Computed values

trigonal BaFeAsO<sub>6</sub> in P312 was studied in r2SCAN+rVV10 (remark: not the ground state), where its magnetic moment equals 0.33 μB per atom. Within DFT (LDA), MgHg3S2Te2 in R3m is found to have a volume of 28.7 Å³ per atom. rhombohedral Li<sub>7</sub>TaO<sub>6</sub> in R3 was studied in DFT (LDA), where its volume equals 8.9 Å³ per atom. triclinic AgO<sub>2</sub>F<sub>6</sub> in P-1 (at 1 GPa) was studied in rVV10, where its theoretical band gap equals 0.41 eV.